Simulation summary

rhombohedral CdGa4P4Se in R3m, No. 160
functional: r2SCAN+D3(BJ)
volume: 21.4 Å³ per atom

trigonal B6P2AsSb3 in P3m1, No. 156, -0.8% (10-10) biaxial strain
functional: LDA
volume: 14.6 Å³ per atom